HSE06 on r2SCAN geometries predicts that an O atom (bonded to 1 In, 1 Ga and 1 Zn at 1.82 to 2.11 Å) in a-InGaZnO<sub>4</sub> cooled at a rate of 270 × 10¹² K/s (defect-free, quenched sample 7) (remark: such values missed their lab check; a learned potential made the glass) has a ¹⁷O quadrupole coupling constant (C_Q) of 4.12 MHz. transition-state theory with Eckart tunneling on ωB97M-V//ωB97X-D3(BJ) predicts that the gas-phase reaction Si(OCH3)3(CH2CH2CH3) + Si(OH)(CH3)(OSiH3)2 → Si(CH3)(OSiH3)2(OSi(OCH3)2(CH2CH2CH3)) + CH3OH (second reactant: a molecular model of a silanol beside a methyl; surface modeled: a low-k organosilicate) (remark: not checked against measurements) has a log10 k at 100 °C (high-pressure limit, k in cm³ molecule⁻¹ s⁻¹) of -26.2, a log10 k at 200 °C (high-pressure limit, k in cm³ molecule⁻¹ s⁻¹) of -24.6, a log10 k at 300 °C (high-pressure limit, k in cm³ molecule⁻¹ s⁻¹) of -23.5 and a log10 k at 400 °C (high-pressure limit, k in cm³ molecule⁻¹ s⁻¹) of -22.7. rev-vdW-DF2 predicts that the reaction cyclo[C(CHC)CHCHCHCHCH]* → cyclo[C(CC)CHCHCHCHCH]* + H* on Ru(10-15) has a transition-state C–H bond length for the bond being broken of 1.56 angstrom, a rigid-slab imaginary frequency at the first-order saddle point, given as a positive number of 997 cm⁻¹, a q<sub>Bader</sub>(ads) at the TS of -1.12 e and a ZPE difference between transition state and initial state of -0.18 eV. HSE06 ΔSCF on r2SCAN geometries predicts that a complex of substitutional fluorine on the nitrogen site and substitutional arsenic on the nitrogen site in α-gallium nitride (charge +2, atom: Ga with 2 N at 1.87 Å, 1 As at 2.23 Å and 1 F at 2.28 Å, 2.2 Å from the defect) (remark: such values missed their lab check, which had only other elements) has a Ga 2p core-level shift relative to the perfect crystal of 1.48 eV.